According to PBEsol+DMFT, Zr3TiCo4Si4 [#107] has a computed bandgap of 0.00 eV. At the GW (G0W0@r²SCAN) level, Ba5AsP7 [#8] (lattice fixed to that of Ca5AsP7) shows a computed bandgap of 0.80 eV. At the HSE12s level, NbW2RuN4 [#156] shows a computed bandgap of 0.00 eV. According to SCAN+rVV10, Hf3Te2 [#139] (+3% axial strain in the [100] direction) has an electronic density of states near the Fermi level (within about 0.2 eV) of 0.454 states/eV per atom, an energy relative to the unstrained structure of 5.863 meV per atom and a uniaxial stress (tension positive) of 2.835 GPa. According to r²SCAN+D3(BJ), LiTaIrAl [#216] has a computed bandgap of 0.65 eV. At the r²SCAN+D3(BJ)-ATM level, LuScV2O8 [#82] shows a V/N of 10.8 Å³ per atom. At the r2SCAN level, In3AlN3As [#6] (remark: without LO-TO splitting) shows a maximum zone-center phonon frequency (no LO-TO splitting) of 647 cm⁻¹. At the DSH level, AlN [R3m] (+0.8% uniaxial strain along [0001]) shows a computed bandgap of 6.25 eV. In experiments on unstrained AlN (2H, P63mc), the band gap is 6.2 eV (300 K). At the r²SCAN+D3(BJ)-ATM level, In2Ti2O7 [#12] shows a formation energy per atom of -2.64 eV per atom. According to r²SCAN+SOC, A15 V3Pt (uniaxial ε_[110] = +1.5%, ε⊥ = 0) has a computed bandgap of 0.00 eV. Experiment gives unstrained V3Pt (A15, Pm-3n) a band gap of 0 eV (a metal, no gap). At the vdW-DF3-opt1 level, LaAu5 [#191] shows a formation energy per atom of -0.46 eV per atom. According to r²SCAN-L, Sc2MoAl2Ga [#12] has a V/N of 17.7 Å³ per atom. At the PBEsol level, PbCd2SeS2 [Cm] (remark: doubtful: the cell and its end members may not have kept one structure) shows a mixing energy relative to PbCd2S3 and PbCd2Se3 in the Imm2 structure of -0.694 meV per atom. According to r2SCAN, Mg2Si2PSbAs2 [#5] (-1.5% isotropic strain within the (001) plane) (remark: doubtful) has an ε(0) of 11.4. At the r2SCAN level, KCdSbBr5Cl [#1] shows a formation energy per atom of -1.25 eV per atom. According to optB88-vdW, ZnO [#108] (-3% isotropic strain within the (110) plane) has a computed smallest direct gap of 1.225 eV. As measured, unstrained ZnO (P63mc) has a band gap of 3.44 eV (0 K). At the GFN1-xTB (tight binding) level, NbWSe4 [#10] (remark: without LO-TO splitting) shows a maximum zone-center phonon frequency (no LO-TO splitting) of 292 cm⁻¹. According to PBEsol, ordered Ge0.25Si0.75O2 [#10] has a G_Hill of 187.3 GPa, an aggregate Young's modulus Y (VRH) of 458.8 GPa, a Poisson's ratio (Hill) of 0.224, a polycrystalline longitudinal sound velocity of 10.50 km/s and a transverse wave speed cT in a polycrystalline solid of 6.259 km/s. According to PBEsol, YAl2CNO [#166] (remark: doubtful) has an ε(0) of 22.1. According to PBEsol, YScGe2O7 [#5] has a V/N of 13.0 Å³ per atom. At the MVS level, In5As2Sb3 [Imm2] shows a computed bandgap of 1.05 eV. Experimentally, InAs0.4Sb0.6 (alloy, F-43m) has an optical gap of 0.1 eV (298 K, approximate composition of gap minimum; may be raised by Moss-Burstein shift, optical absorption). According to BEEF-vdW, ordered In0.5Al0.5P [#115] (+1.5% isotropic strain within the (110) plane) has a V/N of 23.9 Å³ per atom. At the mBEEF level, MnRuNiAl [#216] shows a formation energy per atom of -0.52 eV per atom. At the r2SCAN level, BaBTe3 [#1] (remark: without LO-TO splitting) shows a maximum zone-center phonon frequency (no LO-TO splitting) of 712 cm⁻¹.